First-principles data

zinc blende GeSi, lanthanum substituting for silicon by r²SCAN → La–Ge nearest-neighbour bond length for charge +1 2.78 Å, off-centre displacement of the La atom at charge +1 1.14 Å, La–Ge nearest-neighbour bond length for charge 0 2.80 Å, off-centre displacement of the La atom at charge 0 1.14 Å, La–Ge nearest-neighbour bond length for charge -1 2.79 Å, off-centre displacement of the La atom at charge -1 1.15 Å